First-principles data

At the PBEsol level, Cs2PoCl2Br4(101) surface (I4/mmm) (12.5 Å film) shows an EA of 3.67 eV.
According to r2SCAN+rVV10, TiLu2MgO6(11-20) surface (R-3) (8.1 Å film) has an EA of 2.79 eV.
According to PBEsol, the (11-20) surface of TlSbTeO6 (P312) (7.9 Å film) has an EA of 5.07 eV.
According to r2SCAN+rVV10, ZnBeTe2(11-20) surface (P3m1) (4.1 Å film) has an EA of 2.82 eV.
According to PBEsol, a sheet of MoWTe2SSe (remark: doubtful) has an EA of 3.75 eV.
At the HSE06 level, the (101) face of digallium pentatelluride (Ga2Te5) (I4/m) (5.1 Å film) shows an EA of 4.20 eV.
At the SCAN+rVV10 level, LiNaO2(11-20) surface (P6_3/mmc) (8.2 Å film) shows an EA of 1.66 eV.
According to MS-B86bl, AuSc3O6(100) surface (P-1) (12.7 Å film) has an EA of 3.11 eV.
At the r2SCAN+D3(BJ)-ATM level, a sheet of YPSe4 (P-1) (2 layers) shows an EA of 4.52 eV.
At the WC level, Be2MgP2(11-20) surface (P-3m1) (10.9 Å film) shows an EA of 3.72 eV.
According to r2SCAN, AgYSrSSe2(110) surface (Cmcm) (3.9 Å film) has an EA of 3.36 eV.
According to WC, the (100) surface of Cd3SSeTe (Imm2) (6.5 Å film) has an EA of 4.17 eV.
According to r2SCAN+SOC, BiInTe2(11-20) surface (R3m) (8.8 Å film) has an EA of 4.07 eV.
At the HSE06 level, Po substituting for S in a sheet of Re2SSeTe2 (1 in 6) (remark: doubtful: the cell isn't fully relaxed) shows an EA of 3.75 eV.
At the r2SCAN+D3(BJ)-ATM level, Au_Cu in a sheet of SnCu2Cl6 (1 in 8) shows an EA of 4.99 eV.
According to r2SCAN, CoNbP(010) surface (Pnma) (7.1 Å film) has an EA of 4.35 eV.
At the optB86b-vdW level, AgYS2(001) surface (P-42_1m) (16.3 Å film) shows an EA of 3.78 eV.
At the r2SCAN+D4 level, the (10-10) face of cadmoselite (cadmium(II) selenide) (3.7 Å film) shows an EA of 3.71 eV. Measurements on CdSe (wurtzite, P63mc) find an electron affinity of 4.95 eV (300 K).
At the PBEsol+D3 level, Ga2BN2P(100) surface (Imm2) (9.6 Å film) shows an EA of 3.78 eV.
According to PBEsol, InCdSbSe(11-20) surface (R3m) (13.4 Å film) has an EA of 4.22 eV.
According to HSE06, Ag2SbF8(001) surface (C2/m) (8.8 Å film) has an EA of 7.51 eV.
At the HSE03 level, the (010) face of tin sesquiselenide (Sn2Se3) (Pnma) (8.0 Å film) (remark: doubtful: the cells may differ in a second way, such as a distortion that only some of them made, so their differences needn't come from the stated change) shows an EA of 3.74 eV.
According to PBEsol, ZrLa2CaO6(11-20) surface (R-3) (8.9 Å film) has an EA of 1.92 eV.
According to HSE06, the (100) surface of BaAl2S4 (I422) (11.5 Å film) has an EA of 2.41 eV.